DFT results

Calculations on the reaction Rh(C2H4)2(acac)(g) + 13/2 H2(g) → Rh(s) + 2 CO(g) + 7 CH4(g) (acac: acetylacetonate) with RPBE//rev-vdW-DF2 (remark: this method missed its lab check, putting depositions too far uphill) yield a reaction energy (electronic) of -5.83 eV, a reaction free energy ΔG(T = 200 °C, p_i = 1 bar for each gas) of -6.69 eV, a reaction free energy ΔG(T = 300 °C, p_i = 1 bar for each gas) of -7.01 eV and a reaction free energy ΔG(T = 400 °C, p_i = 1 bar for each gas) of -7.30 eV. With rev-vdW-DF2, we obtain for the reaction TiF4(g) + 11/4 Si3H8(g) → TiSi2(s) + 1/2 SiF2(g) + 3 SiH3F(g) + H2(g) + 11/4 SiH4(g) (remark: this method missed its lab check, putting depositions too far uphill) a reaction energy (electronic) of -0.67 eV, a reaction free energy ΔG(T = 200 °C, p_i = 1 bar for each gas) of -2.36 eV, a reaction free energy ΔG(T = 300 °C, p_i = 1 bar for each gas) of -2.68 eV and a reaction free energy ΔG(T = 400 °C, p_i = 1 bar for each gas) of -3.00 eV. Calculations on the reaction Ni(CH2CHCH2)2(g) + 2 SiH3N(CH3)2(g) → NiSi2(s) + CH3CHCH2(g) + 2 HN(CH3)2(g) + CH2CCH2(g) + 2 H2(g) with optB88-vdW//rev-vdW-DF2 (remark: this method missed its lab check, putting depositions too far uphill) yield a reaction energy (electronic) of -0.33 eV, a reaction free energy ΔG(T = 200 °C, p_i = 1 bar for each gas) of -2.19 eV, a reaction free energy ΔG(T = 300 °C, p_i = 1 bar for each gas) of -2.58 eV and a reaction free energy ΔG(T = 400 °C, p_i = 1 bar for each gas) of -2.96 eV. With RPBE//rev-vdW-DF2, we obtain for the reaction 7 Al(CH3CH(CH2)CH3)3(g) + ZrI4(g) → ZrAl3(s) + 4 Al(CH3CH(CH2)CH3)2I(g) + 13 CH3C(CH2)CH3(g) + 13/2 H2(g) (remark: this method missed its lab check, putting depositions too far uphill) a reaction energy (electronic) of 4.73 eV, a reaction free energy ΔG(T = 200 °C, p_i = 1 bar for each gas) of -8.12 eV, a reaction free energy ΔG(T = 300 °C, p_i = 1 bar for each gas) of -10.41 eV and a reaction free energy ΔG(T = 400 °C, p_i = 1 bar for each gas) of -12.71 eV.